Computed values

Crystal & Symmetry & Theory & Result \\
\hline
InAu5Sc4 & P4/mmm & r²SCAN & absorption cross section per unit volume of a small sphere in water from 400 to 700 nm 23 μm²/μm³; absorption cross section per unit volume of a small sphere in water from 700 to 1350 nm 5.8 μm²/μm³ \\
CoFeV & I4mm & r²SCAN & atomic volume 12.0 Å³ per atom \\
WNb2O7F & Cmmm & r2SCAN+U & DOS at the Fermi level 0.16 per eV per atom \\
RhNa3H6 & Pnma & r²SCAN & shear modulus G 18.6 GPa; Young's modulus E 46.3 GPa; Poisson's ratio 0.25; theoretical density 2.58 g/cm3; bulk modulus (K) 30.3 GPa; universal elastic anisotropy (A_U) 0.40 \\
GaScTe2 & R-3m & r2SCAN+rVV10 & average partial charge on scandium by Bader partitioning 1.65 e; average partial charge on gallium by Bader partitioning 0.48 e; average partial charge on tellurium by Bader partitioning -1.07 e \\
SrSn2Sb2 & R-3m & HSE06 & calculated bandgap 0.00 eV \\
HfCe3K4Se8 & R-3m & r2SCAN+rVV10 & density of states at the Fermi energy including spin-orbit interaction 0.46 per eV per atom \\
Ga2AgMgBa & Imm2 & r²SCAN & unscreened intraband plasma energy 4.26 eV; lowest unscreened intraband plasma energy over electric-field directions 4.14 eV; energy of the lowest-lying plasmon 10.97 eV; solar absorptance of an opaque sample 41 %; light transmittance τ_v of a 10 nm layer 19 %; spectral width of the hyperbolic regime 0.00 eV \\